GeLi2S2Se2Sr [C2, #5], (001) in-plane biaxial strain of +2%
functional: r²SCAN+D3(BJ)
mean electronic relative permittivity: 4.849
long-wavelength refractive index (mean over directions): 2.202